Simulation summary

Formula, Symmetry, System, Functional, Remark, Result
a-SiO₂ slab with 4.1 surface OH per nm², -, "(1-ethyl-1,4-cyclohexadiene)(ethylbenzene)ruthenium adsorbed on a full inhibitor layer of bis(dimethylamino)dimethylsilane (bound by SiMe2(NMe2)2 + H* → SiC4H12N* + C2H7N; 2.1 per nm²), less one molecule per cell,, 1.45 nm² of surface per supercell", r²SCAN+rVV10, one patch of a glass that a learned potential made; the reference layer relaxed to a lower form; the slab has a lower form, d_min(H_molecule–Si_surface) 2.98 Å; elevation of the precursor's Ru above the highest non-hydrogen atom of the undisturbed layer 0.3 Å; q_Bader of the adsorbed molecule 0.02 e
electron-induced dipolar dissociation of gaseous RuO₃F₂ into O⁻ and RuO₂F₂⁺, -, -, PBE0-D3(BJ)//ωB97X-D3(BJ), not checked against measurements, thermochemical threshold at 0 K 11.33 eV
aqueous equilibrium [Ce(H2O)8]³⁺ + NO3⁻ ⇌ [Ce(NO3)(H2O)8]²⁺, -, "ligand, in any protonation state: nitrate", PBE0-D3(BJ)/SMD//B3LYP-D4 with no outer waters, the same calculation in ωB97M-V/SMD missed its lab check; the method's mean absolute error on like measurements is 8.8 log units, lg K for complex formation at 25 °C 0.0
bare W(110), -, "Mo(C6H6)2 adsorbed on a full inhibitor layer of acetylacetone (enol) (bound by Hacac → C5H7O2* + ½ H2; 2.7 per nm²), less one molecule per cell,, 1.48 nm² cell, gas at 10 Pa", transition-state theory on rev-vdW-DF2//r²SCAN+rVV10, not checked against measurements; a structure isn't fully relaxed; with estimated vibrations, "base-10 logarithm of the equilibrium fractional coverage of the intact adsorbate at 250 °C, without reactions 0.0"
cleavage of the MoOS–S bond in gas-phase MoOS₂, -, -, PBE0-D3(BJ)//ωB97X-D3(BJ), not checked against measurements, BDE at 0 K 4.11 eV
"cubic MgO (100) slab model (rock salt, Fm-3m, 8 cation layers, no substrate)", -, "peroxo groups on both faces, from 1 extra O on each per 35 Å², 2×2 cell", one-shot HSE06 on r²SCAN+rVV10 orbitals and geometries, this method missed its lab check; the k-mesh can miss a band edge, bulk-referenced ionization potential (average of the two surfaces) 7.25 eV
"O₂/RuSi(110) (CsCl-type, Ru/Si-terminated)", -, -, optB88-vdW//rev-vdW-DF2, the same calculation in rev-vdW-DF2 missed its lab check on binding energies, "G_ads (harmonic), 10 Pa, 200 °C -0.44 eV; G_ads (harmonic), 10 Pa, 300 °C -0.19 eV; G_ads (harmonic), 10 Pa, 400 °C 0.05 eV"
"MoO₂* dissociation to MoO* + O* over Si-precovered, Si-terminated tetragonal MoSi₂(112) (16.9 adatoms/nm²)", -, slab area 1.24 × 10⁻¹⁴ cm² per cell, harmonic transition-state theory on rev-vdW-DF2, "this method missed its lab check on clean surfaces' barriers; the surface itself rearranges; the layer rearranges into a lower form than its reference; the layer has a lower arrangement that the search missed; the barrier may be far too high, as the path may not begin at the reactant's lowest pose; counts from the reactant's rearranged layer; no saddle was found on the path", "log₁₀ of the forward rate constant kf (s⁻¹) at 200 °C -0.9; log₁₀ of the forward rate constant kf (s⁻¹) at 300 °C 1.5; log₁₀ of the forward rate constant kf (s⁻¹) at 400 °C 3.3; log10 of the reverse rate constant in s⁻¹ at 300 °C, per site at unit coverages 1.1"
wurtzite AlN, "P6₃mc, hexagonal", "Fe on the Al site (Fe_Al), charge state +1, 4 unpaired electrons, free-carrier scattering neglected, defect concentration 1 × 10²⁰ cm⁻³, directionally averaged", r²SCAN + T-matrix and Boltzmann transport, this method missed its lab check on dopants that give free carriers; the defect's scattering is probably a little low; leaves out scattering by the defect's spin or reorientation; sensitive to a small gap between the defect's levels, phonon thermal conductivity at 200 K 227 W/m-K; phonon thermal conductivity at 400 K 118 W/m-K; phonon thermal conductivity at 600 K 83.5 W/m-K
(2×1)-reconstructed Si(100) surface with each dimer atom capped by one H, -, "F atom (in C4F5; bonded to C; F-C 1.31 Å; one of 4 alike) of reacted hexafluorobutadiene (split into C4F5 (on Si) and F (on Si)), adsorbate coverage of 0.85 per nm²", PBEsol ΔSCF on r²SCAN+rVV10 geometries, not checked against measurements; other products may be lower, F 1s core-level shift relative to F bonded to C in gas-phase C₄F₆ (heavy-atom neighbor at 1.31 Å) -1.93 eV
polar Pca2₁ phase of HfO₂ with 6.25 cat.% Ce, -, "polar-phase (111) in-plane lattice, ε∥ = +1%, this phase in its lowest-energy epitaxial orientation, single quasirandom Hf₃₀Ce₂O₆₄ supercell", DFT (LDA), not checked against measurements, energy referenced to the polar Pca21 film 0.0 meV per formula unit
"Hf-substituted NiSi₂(111) (Si-terminated, one Si → Hf, site depth 4.6 Å)", -, -, rev-vdW-DF2, this method missed its lab check on pure metals, substitution energy of Hf for Si relative to bulk Hf and bulk Si 0.03 eV
gas-phase reaction InH2F → InH + HF, -, -, ωB97M(2)//PBE0-D3(BJ), not checked against measurements, reaction enthalpy at 298 K 80.1 kJ/mol
H at an interstitial site in amorphous In-Ga-Zn oxide (In:Ga:Zn = 1:4:1 at. ratio), -, average of all samples, HSE06 (relaxed in HSE06) + transition-state theory with r²SCAN prefactors, "a learned potential made the glass; the activation energy is too high, to judge by measurements", base-10 logarithm of the defect diffusivity in cm²/s at 100 °C in the +1 charge state -20.1; base-10 logarithm of the defect diffusivity in cm²/s at 200 °C in the +1 charge state -16.1; base-10 logarithm of the defect diffusivity in cm²/s at 300 °C in the +1 charge state -13.6; base-10 logarithm of the defect diffusivity in cm²/s at 400 °C in the +1 charge state -11.8
"hydroxylated α-Al2O3(0001), with 15.3 bridging OH per nm²", -, "Hf atom (in Cl3Hf; bonded to 3 Cl, and to 3 O of the surface) of the adsorbed product of the step O-H* + HfCl4 → O-HfCl3* + HCl, coverage 0.73 per nm²", r²SCAN on r²SCAN+rVV10 geometries, the product may have lower forms, "initial-state Bader charge of Hf (no core hole) 2.53 e; QTAIM charge of Hf in the presence of the core hole, including the hole's charge 2.59 e; ΔN_Bader of the adsorbate (core-hole state minus ground state, overestimates charge transfer) 0.39"
one adsorbed Zr atom on the bare (100) surface of TiN, -, -, transition-state theory on r²SCAN+rVV10, this method missed its lab check on barriers; the program warned about an electronic state, adatom hop rate per path along the easy diffusion direction at 25 °C 3.6e+07 s⁻¹; adatom hop rate per path along the easy diffusion direction at 100 °C 3.1e+08 s⁻¹; adatom hop rate per path along the easy diffusion direction at 250 °C 3.5e+09 s⁻¹; adatom hop rate per path along the easy diffusion direction at 400 °C 1.3e+10 s⁻¹
"gas-phase electron–SeCl₂ collision process yielding the SeCl⁺ fragment ion, a neutral Cl atom and 2 free electrons", -, -, r²SCAN-D4//ωB97X-D3(BJ), not checked against measurements, thermochemical threshold at 0 K 11.75 eV
gaseous AlMe2(SMe2), -, name: (dimethyl sulfide)dimethylaluminium, ωB97M-V//ωB97X-D3(BJ), not checked against measurements, adiabatic ionization energy 4.74 eV
reaction Al(C₂H₅)₃* + ScCl₃* → Al(C₂H₅)₃Cl* + ScCl₂* on the Al/Sc-terminated Al₃Sc(111) surface, -, -, RPBE//rev-vdW-DF2, "the saddle is only one stage's, and another may be higher; DFT didn't follow the whole path", activation barrier with respect to the separately adsorbed reactants 1.31 eV
amorphous In-Ga-Zn oxide (In:Ga:Zn = 2:2:1), -, "O atom (bonded to 1 Ga and 2 Zn; 3.09 Å from the defect) at interstitial H (charge -1; as H on metal; nearest metals Zn at 1.6 Å, In at 1.9 Å, In at 3.0 Å, Zn at 3.3 Å and Zn at 3.3 Å)", DFT (r2SCAN), such values missed their lab check; a learned potential made the glass; usually not the lowest form at this charge; includes a lasting rearrangement of the glass, NQCC C_Q for ¹⁷O 3.74 MHz; EFG asymmetry parameter η 0.49
amorphous InGaZnO₄ with an areal OH density of 6.9 groups/nm², -, "reaction O-SnBr3* + H2O → O-SnBr2(OH)* + HBr (co-reactant's ligand exchange; following O-H* + SnBr4 → O-SnBr3* + HBr; the grafted Sn is bonded to two O of the surface), slab model with a 1.16 nm² lateral cell", ωB97M-V//r²SCAN+rVV10, r2SCAN+rVV10 missed its lab check on barriers; a lower path may exist; one patch of a glass that a learned potential made; the barrier may be largely the molecule's release from another site; the saddle may be that of another motion, "activation barrier from the adsorbed state 1.65 eV; TS energy vs. separated reactants 0.64 eV; reverse barrier relative to an intermediate state 0.28 eV; overall reaction barrier, maximum energy rise from any state to a subsequent state, including product desorption 2.04 eV"
"P–Os pair (neutral atoms, isolated)", -, most stable electronic state found within the spin-unrestricted approach, scalar-relativistic r²SCAN, -, number of unpaired electrons (nα − nβ) at r = 0.25 Å 1; number of unpaired electrons (nα − nβ) at r = 0.3 Å 3; number of unpaired electrons (nα − nβ) at r = 0.35 Å 3; number of unpaired electrons (nα − nβ) at r = 0.4 Å 1; number of unpaired electrons (nα − nβ) at r = 0.45 Å 1; number of unpaired electrons (nα − nβ) at r = 0.5 Å 1
freestanding (112)-oriented tetragonal ZrO₂ (P42/nmc) thin film with a thickness of 8 cation layers, -, "Miller indices referred to a 3.6 × 3.6 × 5.2 Å cell, under -3% biaxial strain, clean surfaces", r²SCAN+rVV10, not checked against measurements; it may have no barrier to the lower form; only metastable, mean surface M–(μ_2-O) bond distance 2.05 Å; average net atomic charge (Bader) of surface oxygen with 2 cation neighbors -1.25 e; mean surface M–(μ_3-O) bond distance 2.14 Å; average net atomic charge (Bader) of surface oxygen with 3 cation neighbors -1.30 e
clean Si(001)-(2×1) under −1.5% biaxial strain, -, "reaction Ge (second layer) + Si (top layer) → Ge (top layer) + Si (second layer) (direct exchange between the top two layers; the two bonded atoms swap places directly, with no adatom or vacancy to help), slab model with a 2.29 nm² lateral cell", transition-state theory on RPBE//r²SCAN+rVV10, not checked against measurements; a bare dimer is flat rather than buckled in some state, log10 of the rate constant in s⁻¹ at 400 °C 3.8; log10 of the rate constant in s⁻¹ at 600 °C 6.0; log10 of the rate constant in s⁻¹ at 800 °C 7.4; log10 of the rate constant in s⁻¹ at 1000 °C 8.3
amorphous Si₃N₄ slab terminated by F (4.3 per nm²) and NH (4.3 per nm²), -, "MoCl5 adsorbed, 1.16 nm² of surface per supercell", HSE06-D3(BJ)//r²SCAN+rVV10, not checked against measurements; one patch of a glass that a learned potential made; the slab has a lower form, "molecular adsorption energy, E(surface + molecule) − E(surface) − E(molecule) -1.16 eV"
HfSiO4, I41/amd, "B on Si's site next to interstitial H, charge 0, C1 symmetry, local vibrational mode: the 3rd highest of 4", PBEsol at r²SCAN's lattice, "its lab check passed, but had no case like this; may lie within the host's longitudinal optical band", wave number within the harmonic approximation 1101 cm-1
elementary reaction Ta(CH₃)₂(NH)Cl₂* + H* → Ta(CH₃)(NH)Cl₂* + CH₄* on ε-TaN(10-11) with N termination, -, -, harmonic transition-state theory on rev-vdW-DF2, "this method missed its lab check on barriers; a lower path, on which other bonds change too, may exist; a reactant or product has no intact minimum", "log10 of the reverse rate constant in s⁻¹ at 300 °C, per site at unit coverages -8.7"
"Sc-substituted AlN (layered hexagonal, no buckling allowed, 33.3 cation% Sc in total, packed plane by plane into adjoining basal planes)", -, "no external stress, supercell composition Al₃₂Sc₁₆N₄₈", DFT (LDA), -, lattice constant a 3.441 Å; cell length c 4.170 Å
formation of NH₂* and OH* from NH₃* and O* on the Si-terminated (021) surface of C49-TiSi₂ (lattice constants a < c < b), -, -, rev-vdW-DF2, -, "length of the breaking N-H bond in the transition state 1.35 Å; transition-state H–O distance for the bond being formed 1.22 Å; imaginary frequency of the transition state (magnitude, rigid slab) 1042 cm-1; net Bader charge on the adsorbate in the activated complex -1.49 e; zero-point energy correction to the forward activation energy -0.13 eV"
gaseous ZrCp(NH2)⁺, -, "doublet, cation of: amido(cyclopentadienyl)zirconium", ωB97X-D3(BJ), -, Hirshfeld charge of the zirconium atom 0.91 e; q_Hirshfeld(Cp) 0.19 e; Hirshfeld charge on the NH2 ligand -0.11 e; Hirshfeld spin density on Zr 0.87; Hirshfeld spin density on the cyclopentadienyl ligand 0.12; Hirshfeld spin population on the NH2 ligand 0.01
surface step CHCHCHCHCC* + O* → CCHCHCHCC* + OH* on the (111) face of molybdenum, -, -, RPBE//rev-vdW-DF2, -, activation barrier with respect to the separately adsorbed reactants 0.64 eV
"initially bare bixbyite Y2O3(111), after replacing 4.6 O per nm² by 2 Cl each", -, 1.94 nm² cell, r²SCAN+rVV10, "a rebuilt layer, which a real surface needn't reach", mean Bader charge per added chlorine atom bonded to 3 Y -0.76 e; mean length of the Cl-Y bonds formed by added Cl with Y coordination number 3 2.800 Å